First-principles data

formula  symmetry  case  theory  remark  result
GaAs  -  Mn in an interstitial position, with the pure elements as reservoirs  rev-vdW-DF2 with HSE06 band edges  a lower state may be missing; not checked against measurements  ΔH_f (E_F = E_VBM + E_g/2) 2.17 eV; equilibrium charge state for a mid-gap Fermi level 2 e
Nb2N  P-31m, No. 162  neutral Nb monovacancy, removed Nb referred to the pure element  PBEsol on rescaled r2SCAN geometries  not checked against measurements  formation energy 3.19 eV
bare RuAl(110)  -  S atom (in C2H5S; bonded to C, and to 2 Ru of the surface) of reacted EtSH (split into C2H5S (on Ru) and H (on Ru)), coverage 1.00 per nm²  PBEsol ΔSCF on r2SCAN+rVV10 geometries  its lab check passed, but had no case like this; other products may be lower  sulfur 2p3/2 electron binding energy below the Fermi level after calibration against a single experimental peak 162.36 eV
the gas-phase ion-pair formation e⁻ + Ta(NtBu)(NEtMe)3 → Ta(NEtMe)3⁺ + NtBu⁻ + e⁻  -  -  r2SCAN-D4//ωB97X-D3(BJ)  not checked against measurements  reaction threshold energy from thermochemistry at 0 K 10.44 eV
a-InGaZnO4 (low density, 5.24 g/cc)  -  O atom (of a hydroxyl; neighbours Zn at 2.01 Å (which has 4 O), Zn at 2.06 Å (5 O), In at 2.45 Å (6 O); H at 0.975 Å; 0.98 Å from the defect) at interstitial H (charge -1; as a hydroxyl; nearest metals Ga at 2.4 Å, Zn at 2.5 Å, Zn at 2.5 Å, In at 2.6 Å and In at 3.1 Å)  r2SCAN meta-GGA  such values missed their lab check; a learned potential made the glass; metals trap two of the electrons, and in HSE06 such forms are almost never as stable as charge +1; includes a lasting rearrangement of the glass  ¹⁷O quadrupolar coupling constant C_Q -6.03 MHz; η_Q 0.01
monoclinic ZrO2(-111), hydroxylated (4.5 bridging OH per nm²)  -  3-hexyne adsorbed, 1.33 nm² cell, gas at 10 Pa  transition-state theory on optB88-vdW//r2SCAN+rVV10  not checked against measurements  base-10 logarithm of the equilibrium fractional coverage of the intact adsorbate at 250 °C, without reactions -5.1
a single Al adatom at an A step (with a square microfacet) of Ru(0001)  -  -  transition-state theory on RPBE with PBEsol's prefactor  the same calculation in r2SCAN+rVV10 missed its lab check on barriers; the prefactor is assumed, and may be tenfold off  step-edge exchange rate per path for adatom descent at 25 °C 71000 s⁻¹; step-edge exchange rate per path for adatom descent at 100 °C 2.5e+06 s⁻¹; step-edge exchange rate per path for adatom descent at 250 °C 1.5e+08 s⁻¹; step-edge exchange rate per path for adatom descent at 400 °C 1.4e+09 s⁻¹
amorphous In-Ga-Zn oxide (In:Ga:Zn = 3:1:1)  -  O atom (bonded to 2 Ga and 1 Zn; 3.25 Å from the defect) at interstitial H (charge -1; as a hydroxyl; nearest metals In at 2.6 Å, In at 2.6 Å, In at 3.2 Å, Ga at 3.3 Å and Zn at 3.7 Å)  r2SCAN meta-GGA  not checked against measurements; a learned potential made the glass; metals trap two of the electrons, and in HSE06 such forms are almost never as stable as charge +1; without the cell's charged background, about 0.2 eV higher per unit of positive charge; with the core hole its sign may differ  initial-state contribution to the O 1s binding energy shift from the average over O atoms in the defect-free film -0.03 eV; initial-state oxygen 1s core-electron binding energy minus that of the same atom without the defect -0.32 eV
densified SiO2 glass  -  one Cl2 molecule, at one cell's lowest site, centred 2.18 Å from the nearest atom of the undisturbed glass, closest contact Cl to O 2.44 Å  rev-vdW-DF2 on r2SCAN+rVV10 geometries  not checked against measurements; the glass is a bond-switching model; for the intact gas, which may also react with the glass  gas insertion energy E_ins (w.r.t. the free gas, negative for binding) 1.02 eV
gas-phase reaction TaF5(NH2Me) → TaF5 + MeNH2  -  -  a collision-limit estimate on ωB97M-V//PBE0-D3(BJ)  not checked against measurements  log10 of an upper bound on the high-pressure rate constant in s⁻¹ at 200 °C 2.1; log10 of an upper bound on the high-pressure rate constant in s⁻¹ at 300 °C 4.9; log10 of an upper bound on the high-pressure rate constant in s⁻¹ at 400 °C 6.7
N2O on the bare p(2×2)-reconstructed Ge(100) surface with buckled dimers  -  coverage 0.78 per nm², reacted: split into N2 (unbound) and O (on Ge), 1 N-O bond opened  HSE06-D3//r2SCAN+rVV10  the same calculation in r2SCAN+rVV10 missed its lab check; other products may be lower  adsorption energy with surface reaction, referenced to the gas-phase molecule (exothermic negative) -3.06 eV
gas-phase addition of HI to MoO2Br2 to form MoO(OH)Br2I  -  -  transition-state theory with Eckart tunneling on ωB97M-V//ωB97X-D3(BJ)  not checked against measurements; part of the path wasn't followed, so the barrier may be higher; may be far slower at low pressure  log10 per-collision reaction probability (HPL, 100 °C) -13.8; log10 per-collision reaction probability (HPL, 200 °C) -11.8; log10 per-collision reaction probability (HPL, 300 °C) -10.5; log10 per-collision reaction probability (HPL, 400 °C) -9.6
an isolated pair of neutral Sc and Tl atoms  -  lowest electronic state found, classical scattering by the repulsive part of the potential, Sc striking Tl at rest, by laboratory energy  scalar-relativistic r2SCAN  not checked against measurements  stopping cross section due to elastic nuclear collisions at 122 eV 174 eV Å²; stopping cross section due to elastic nuclear collisions at 366 eV 319 eV Å²; stopping cross section due to elastic nuclear collisions at 1220 eV 578 eV Å²; stopping cross section due to elastic nuclear collisions at 3660 eV 916 eV Å²
bulk solid CoCl2  R-3m  etch reaction CoCl2(s) + 2 NH3(g) → CoCl2(NH3)2(g)  RPBE//r2SCAN+rVV10  only r2SCAN+rVV10 has a lab check's verdict; another spin state is close in energy  ΔE_rxn per atom removed (overall reaction) -0.84 eV
polar o-HfO2 with 3.12% of the cations replaced by Mg and 1.56% of the O sites left vacant as compensation  -  stress-free, one quasi-random Hf31MgO63 cell, uniform polarization reversal with the polar and spacer layers swapping roles  r2SCAN meta-GGA  not checked against measurements  total energy change on polarization reversal with the dopant configuration frozen 17.4 meV per formula unit; P_s = ΔP/2 along the c axis 49.1 μC/cm2
bare (111) face of copper  -  HfCl4 adsorbed on a full inhibitor layer of ethanol (bound by EtOH → C2H5O* + ½ H2; 4.7 per nm²), less one molecule per cell,, 1.48 nm² cell, gas at 10 Pa  transition-state theory on r2SCAN+rVV10  not checked against measurements; includes a rearrangement of the surface; the inhibitors move aside, over an unknown barrier; with estimated vibrations  base-10 logarithm of the equilibrium fractional coverage of the intact adsorbate at 250 °C, without reactions 0.0
precursor complex in the gas-phase ligand metathesis of SiH2Cl2 with AlI3 giving SiH2ClI and AlClI2  -  singlet  r2SCAN-D4//ωB97X-D3(BJ)  not checked against measurements  H(298 K) − ΣH(free reactants, 298 K) -28.3 kJ mol⁻¹
ZrSi2  Cmcm, No. 63  r2SCAN structure, axes c < a < b  r2SCAN + spin-orbit coupling + Boltzmann transport with a constant mean free path  not checked against measurements  transverse orbital magnetoresistance ratio averaged over three axes for field times mean free path of 100 T nm 1.7 %; transverse orbital magnetoresistance ratio averaged over three axes for field times mean free path of 1000 T nm 48 %; orbital LMR at B × MFP = 100 T nm (mean of three axes) 0.92 %; orbital LMR at B × MFP = 1000 T nm (mean of three axes) 28 %
amorphous gallium-zinc oxide (5:1 Ga:Zn)  -  Ga atom (neighbours O at 1.80, 1.85 and 1.90 Å; H at 1.58 Å; nearest metal Ga at 3.08 Å; 1.58 Å from the defect) at an O vacancy holding one H (charge +1; as H on metal; the missing O was bonded to 3 Ga; nearest metals Ga at 1.8 Å, Ga at 2.0 Å, Ga at 2.0 Å, Zn at 3.2 Å and Ga at 3.4 Å)  r2SCAN meta-GGA  not checked against measurements; a learned potential made the glass; includes a lasting rearrangement of the glass; without the cell's charged background, about 0.2 eV higher per unit of positive charge; with the core hole its sign may differ  initial-state contribution to the Ga 1s binding energy shift from the average over Ga atoms in the defect-free film 0.08 eV; initial-state gallium 1s core-electron binding energy minus that of the same atom without the defect 0.10 eV
Mo cluster with 4 atoms on Pt(111)  -  lowest heaped or upright form  r2SCAN+rVV10  the program warned about an electronic state  shortest Mo-Mo distance in the cluster 2.44 Å; distance to the nearest surface Pt atom 2.60 Å; cluster charge by Bader (QTAIM) partitioning 1.91 e; net spin magnetisation of the cluster by Hirshfeld partitioning 0.0 μ_B; cluster–support adhesion energy, E_adh (gas-phase cluster fixed in the adsorbed geometry as reference, positive for binding) 12.23 eV
gas-phase dissociation RuCpEt(CO)⁺ → RuCpEt + CO⁺  -  -  ωB97M-V//ωB97X-D3(BJ)  not checked against measurements  dissociation energy (T = 0 K) 9.23 eV
the reaction Rh(acac)(CO)2* → Rh(CO)2* + acac* on Rh(111) precovered with 5.1 O per nm²  -  1.57 nm² cell, acac: acetylacetonate  harmonic transition-state theory on RPBE//rev-vdW-DF2  the barrier may be too high, as the path starts above the reactants' lowest state; may be too fast, as any rise to the separated fragments isn't counted  log10(s_r) at 300 °C, with s_r the reactive sticking coefficient without blocking by the layer -17.7
the transition state of the gas-phase oxidative addition RhH(CO)3 + H2 → RhH3(CO)3  -  singlet path, step 1 of 2  ωB97X-D3(BJ)  -  absolute frequency of the imaginary mode 129 cm-1; q_Hirshfeld (first reactant fragment) 0.00 e
heavily tin-doped GaN (P63mc, 6.25% of the gallium replaced, 2.7×10²¹ dopant atoms/cm³)  -  periodic array of neutral dopants, at the undoped r2SCAN lattice, no spin-orbit coupling  LAK on r2SCAN geometries  not checked against measurements  E_F − E_CBM of the pure host at equal electron concentration with a homogeneous compensating background charge 1.865 eV
the reaction RhF6* + AlCl2* → RhF5* + AlCl2F* on Al/Rh-terminated RhAl(110)  -  -  harmonic transition-state theory on RPBE//rev-vdW-DF2  only an estimate, as no saddle converged  log10 of the reverse rate constant in s⁻¹ at 300 °C, per site at unit coverages -20.2
gaseous CI4  -  name: tetraiodomethane  ωB97M-V//ωB97X-D3(BJ)  -  contribution of iodine 5p atomic orbitals to the molecular orbital that loses an electron on vertical ionization 100 %; √⟨r²⟩ of the orbital emptied upon vertical ionization 2.5 Å
amorphous In-Ga-Zn oxide (In:Ga:Zn = 4:1:1)  -  O atom (neighbours Ga at 1.83 Å (which has 5 O), Zn at 1.94 Å (5 O), Zn at 2.10 Å (5 O), In at 2.17 Å (6 O)), defect-free, quenched sample 2, 1 eV broadening, energy scale calibrated to ZnO's measured peak  r2SCAN with a full core hole  such values missed their lab check; a learned potential made the glass  E_onset (O K-edge, σ = 0.25 Mb) 532.11 eV; centroid energy of the O K-edge absorption spectrum between 528 and 548 eV 539.18 eV; location of the 1st of 3 maxima in the O K-edge absorption cross-section 533.7 eV; O K-edge XAS peak position (peak 2 of 3) 535.7 eV; O K-edge XANES peak position (peak 3 of 3) 542.0 eV
gas-phase dissociation Al(NMe2)2⁻ → Al(NMe2) + NMe2⁻  -  -  ωB97M-V//ωB97X-D3(BJ)  not checked against measurements  dissociation energy (T = 0 K) 2.62 eV
clean InP(110) surface  -  reaction PH2C(CH3)3(g) → PHC(CH3)3* + H* (dissociative adsorption; PHC(CH3)3 goes to the In atom and H to the P atom) at two top atoms that surface each other across a trough (bare In and bare P), 1.47 nm² cell  r2SCAN+rVV10  -  TS bond length of the new P-In bond 2.58 Å; TS bond length of the new H-P bond 1.58 Å; TS bond length of the scissile P-H bond 1.98 Å; lower limit of the transition-state imaginary vibrational frequency 289 cm-1
HfO2:Sc (12.5 cat%) in the monoclinic P21/c phase with compensating V_O on 3.12% of sites  -  stress-free, one quasi-random Hf28Sc4O62 cell  r2SCAN+rVV10  -  lattice parameter β of the monoclinic cell 99.4 deg; cell volume per cation 34.27 Å3
one CH4 molecule on free-standing nanoporous graphene (one C6 ring removed, 6 pore-edge C atoms replaced by O)  -  at the transition state for passing through  r2SCAN+rVV10  -  largest atomic shift in the 2D host lattice 0.08 Å; distortion energy of the sheet 0.05 eV; total m_spin 0.00 μ_B
amorphous HfO2 with 6.7 OH per nm²  -  tricarbonyl(trimethylenemethane)ruthenium adsorbed on a full inhibitor layer of butylphosphonic acid (bound by BuPO3H2 + OH* → PC4H10O3* + H2O; 3.3 per nm²), 1.19 nm² cell, gas at 10 Pa  transition-state theory on HSE06-D3(BJ)//r2SCAN+rVV10  not checked against measurements; one patch of a glass that a learned potential made; with estimated vibrations  base-10 logarithm of the equilibrium fractional coverage of the intact adsorbate at 250 °C, without reactions -8.6